Simulation summary

With GGA-PBE, we obtain for HgGaSeTe (C2) a mean distance from the Hg site to its first shell of neighbours of 3.849 Å.